Simulation summary

fcc Fe (Fm-3m) was studied in r²SCAN (remark: not the ground state; doubtful), where its elastic modulus C11 equals 112.0 GPa, its elastic modulus C12 equals 202.6 GPa and its elastic modulus C44 equals 80.60 GPa. When it is measured, the C11 is 154 GPa (γ (fcc), single crystal, 1428 K, adiabatic, approximate), the C12 is 122 GPa (fcc, 1428 K) and the C44 is 77 GPa (fcc, 1428 K).
Within MACE-MPA-0 (machine-learned potential), In2CuSn (Fm-3m) (remark: doubtful: the cell is unstable against strain in DFT) is found to have an elastic modulus C11 of 39.57 GPa, an elastic modulus C12 of 48.67 GPa and an elastic modulus C44 of -16.47 GPa.
trigonal LaO3Sc (P3m1) was studied in SevenNet-0 (machine-learned potential) (remark: doubtful: the cell is unstable against strain in DFT), where its elastic modulus C11 equals 148.0 GPa, its elastic modulus C12 equals 146.7 GPa, its elastic modulus C13 equals 52.11 GPa, its elastic modulus C33 equals 96.04 GPa and its elastic modulus C44 equals 41.97 GPa.
Within PBEsol, ThOSe (P4/nmm) (on the lattice of ThOTe) is found to have an elastic modulus C11 of 146.8 GPa, an elastic modulus C12 of 42.12 GPa, an elastic modulus C13 of 20.62 GPa, an elastic modulus C33 of -28.80 GPa and an elastic modulus C44 of 43.58 GPa.
Within MACE-MPA-0 (machine-learned potential), trigonal Cl6Na2WZr (P-3m1) (remark: doubtful: it relaxed to a cell whose proportions differ from the given one's by over 8%) is found to have an elastic modulus C11 of 45.44 GPa, an elastic modulus C12 of 23.72 GPa, an elastic modulus C13 of 14.47 GPa, an elastic modulus C33 of 39.72 GPa and an elastic modulus C44 of -12.21 GPa.
Within PET-OMat-S (machine-learned potential), cubic HV (Fm-3m) (on the lattice of NiH) is found to have an elastic modulus C11 of 468.3 GPa, an elastic modulus C12 of 469.7 GPa and an elastic modulus C44 of -130.8 GPa.
Within EAM (force field), rhombohedral Ag3Al2Cu3 (R-3m) is found to have an elastic modulus C11 of 120.8 GPa, an elastic modulus C12 of 76.76 GPa, an elastic modulus C13 of 60.13 GPa, an elastic modulus C33 of 153.1 GPa and an elastic modulus C44 of 6.31 GPa.
Within PBEsol, cubic Ag (Fm-3m) (remark: doubtful) is found to have an elastic modulus C11 of 144.3 GPa, a Poisson's ratio νH in the Hill approximation of 0.366 and a longitudinal sound velocity vl (polycrystalline) of 3.935 km s⁻¹. When it is measured, the C11 is 122 GPa (fcc), the Poisson's ratio is 0.367 (293 K, isotropic aggregate) and the longitudinal speed of sound is 3600 m/s (typical value).
Within SevenNet-0 (machine-learned potential), tetragonal Au (I4/mmm) is found to have an elastic modulus C11 of 109.9 GPa, an elastic modulus C12 of 124.9 GPa, an elastic modulus C13 of 126.0 GPa, an elastic modulus C33 of 189.6 GPa and an elastic modulus C44 of 18.60 GPa.
trigonal Eu4HgS6Sn (P-3m1) was studied in PET-OMat-S (machine-learned potential), where its elastic modulus C11 equals 63.06 GPa, its elastic modulus C12 equals 44.70 GPa, its elastic modulus C13 equals 33.59 GPa, its elastic modulus C33 equals 68.45 GPa and its elastic modulus C44 equals -52.63 GPa.
Within PET-OMat-S (machine-learned potential), tetragonal Co2Pd2RuSi5 (P4mm) is found to have an elastic modulus C11 of 246.6 GPa, an elastic modulus C12 of 136.0 GPa, an elastic modulus C13 of 155.4 GPa, an elastic modulus C33 of 218.3 GPa and an elastic modulus C44 of -7.62 GPa.
Within SevenNet-0 (machine-learned potential), cubic CW (Fm-3m) (on the lattice of TaC) is found to have an elastic modulus C11 of 300.2 GPa, an elastic modulus C12 of 286.5 GPa and an elastic modulus C44 of -33.01 GPa.